DFT results

rev-vdW-DF2 predicts that AlH(CH3)2 adsorbed on Al-terminated Al3Ti(110) precovered with 8.6 Br per nm² (1.4 nm² cell) (remark: the surface itself rearranges; the layer rearranges into a lower form than its reference; an adsorbed state may be short-lived; the layer has a lower arrangement that the search missed; may include a further rebuilding of the surface) has a shortest interfacial H–Al bond, adsorbate H to surface Al of 1.69 Å, an internal Al-C bond length of the adsorbate of 1.96 Å and an internal Al-H bond length of the adsorbate of 1.75 Å.
rev-vdW-DF2 predicts that atomic H adsorbed on Al/Sc-terminated Al3Sc(111) precovered with 2.5 acac per nm² (2.03 nm² cell, acac: acetylacetonate) has a shortest interfacial H–Al bond, adsorbate H to surface Al of 1.81 Å and a shortest interfacial H–Sc bond, adsorbate H to surface Sc of 2.04 Å.
rev-vdW-DF2 predicts that AlH(CH<sub>3</sub>)<sub>2</sub>* on Al<sub>3</sub>Ta(110) (Al-terminated) with 5.7 I per nm² pre-adsorbed (surface cell area 1.4 nm²) (remark: an adsorbed state may be short-lived) has a shortest interfacial H–Al bond, adsorbate H to surface Al of 1.73 Å, a longest Al-C bond length in the adsorbate of 1.96 Å and an internal Al-H bond length of the adsorbate of 1.73 Å.